Calculated properties

r2SCAN run on In2GaAlSe6(010) surface [C2/c], 8.2 Å slab finished: valence band maximum below the vacuum level = 5.91 eV
LAK run on CaPb4S5(001) surface [Immm], 10.4 Å slab finished: valence band maximum below the vacuum level = 4.53 eV
sX-LDA run on half-Heusler lithium magnesium nitride(110) surface, 5.3 Å slab finished: valence band maximum below the vacuum level = 4.49 eV
HSE06+D3 run on V2CdBr6 [C2/m], freestanding sheet, N = 2 layers (remark: not the ground state) finished: valence band maximum below the vacuum level = 6.48 eV